DFT (r2SCAN) gives S substituting for As in GaAlNAs in P3m1 (25% S) a density of electronic states g(E) within roughly 0.4 eV on either side of the Fermi level of 0.154 states/eV per atom. RPBE gives ordered TiNiSi0.75Ge0.25 in Pm a density of electronic states g(E) within roughly 0.4 eV on either side of the Fermi level of 0.558 states/eV per atom. DFT-PBEsol gives Cd substituting for Na in NaGa4 in I4/mmm (1 in 5) a density of electronic states g(E) within roughly 0.4 eV on either side of the Fermi level of 0.265 states/eV per atom. DFT-PBE predicts that ordered W0.25Mo0.75N in P-6m2 has a density of electronic states g(E) within roughly 0.4 eV on either side of the Fermi level of 0.381 states/eV per atom. DFT (r2SCAN) predicts that N-site Cl (Cl_{N}) in Nb2CN in Imm2 (1 in 8) has a density of electronic states g(E) within roughly 0.4 eV on either side of the Fermi level of 0.425 states/eV per atom. DFT-PBE predicts that Ag9Au5 in P3m1 (remark: doubtful) has a density of electronic states g(E) within roughly 0.4 eV on either side of the Fermi level of 0.280 states/eV per atom. vdW-DF2 predicts that a neutral Ni vacancy in NiO in Fm-3m (32-atom cell) (remark: doubtful) has a density of electronic states g(E) within roughly 0.4 eV on either side of the Fermi level of 0.514 states/eV per atom, a total magnetization of the cell of 22.61 Bohr magnetons and a highest spin moment of any atom of 1.479 Bohr magnetons. DFT-PBE gives Hf2ZrTa3N6 in P-62m a density of electronic states g(E) within roughly 0.4 eV on either side of the Fermi level of 0.349 states/eV per atom, a GH of 170.4 GPa, a Young's modulus (Voigt–Reuss–Hill average) of 427.7 GPa, a maximum zone-centre vibrational frequency of the computational cell of 644.1 cm-1 and a mixing energy relative to ZrTaN2 and HfTaN2 in the P-6m2 structure of -0.130 meV per atom. As measured, CoS2 (Pa-3) has an ordered moment of 0.882 μB (pyrite type, single crystal, for Co, 20 K, unpolarised neutron diffraction). DFT-PBE predicts that pyrite CoS2 has a density of electronic states g(E) within roughly 0.4 eV on either side of the Fermi level of 0.527 states/eV per atom, a spin polarization ratio near the Fermi energy of 35.01 % and a highest spin moment of any atom of 0.769 Bohr magnetons. AM05 gives PdPt3 in Pm-3m (remark: doubtful) a density of electronic states g(E) within roughly 0.4 eV on either side of the Fermi level of 1.551 states/eV per atom. DFT-PBEsol gives Mo3Ag in P2/m a density of electronic states g(E) within roughly 0.4 eV on either side of the Fermi level of 0.787 states/eV per atom. DFT-PBEsol predicts that Ga-site Zn (Zn_{Ga}) in ordered In0.5Ga0.5Bi in P-4m2 (12.5% Zn) has a density of electronic states g(E) within roughly 0.4 eV on either side of the Fermi level of 0.394 states/eV per atom. AM05 predicts that a substitutional Pt dopant (Pt_{Ag}) (site 2 of 2) in 4H-Ag in P63/mmc (1 in 36) (remark: doubtful) has a density of electronic states g(E) within roughly 0.4 eV on either side of the Fermi level of 0.289 states/eV per atom. DFT (LDA) gives Si-site P (P_{Si}) (next to 2 C) in GeSi3C3Sn in Cm (16.7% P) a density of electronic states g(E) within roughly 0.4 eV on either side of the Fermi level of 0.142 states/eV per atom. DFT (LDA) predicts that BaSr2Hg3 in P-3m1 has a density of electronic states g(E) within roughly 0.4 eV on either side of the Fermi level of 0.673 states/eV per atom. optB88-vdW predicts that α-Ta2C in P-3m1 has a density of electronic states g(E) within roughly 0.4 eV on either side of the Fermi level of 0.281 states/eV per atom.